Simulation summary

PBEsol ΔSCF on r2SCAN geometries run on CdTe, defect pair of a substitutional sodium impurity at the cadmium site and a cadmium monovacancy, charge -1, atom: Cd with 3 Te at 2.76 to 2.78 Å, 5.1 Å from the defect (remark: such values missed their lab check, which had only other elements) finished: change in cadmium 3d binding energy from its perfect-crystal value = 0.31 eV
PBEsol ΔSCF on r2SCAN geometries run on InP, defect pair of a substitutional cadmium impurity at the indium site and a substitutional sulfur impurity at the phosphorus site, charge 0, atom: Cd with 3 P at 2.52 Å and 1 S at 2.70 Å, part of the defect (remark: such values missed their lab check, which had only other elements; one k-point can split like atoms by about 0.3 eV) finished: Cd 3d binding energy minus that of cadmium substituting for indium in charge state -1 = 0.47 eV
r2SCAN ΔSCF run on GaN, defect pair of a substitutional cadmium impurity at the gallium site and an interstitial lithium atom, charge 0, atom: Cd with 4 N at 2.13 to 2.25 Å and 1 Li at 2.40 Å, part of the defect (remark: such values missed their lab check, which had only other elements) finished: Cd 3d binding energy minus that of cadmium substituting for gallium in charge state -1 = 0.72 eV, initial-state component of the Cd 3d XPS chemical shift, referenced to cadmium substituting for gallium in the -1 charge state = 0.76 eV, final-state component of the Cd 3d CLS (vs. Cd_Ga with q = -1) = -0.04 eV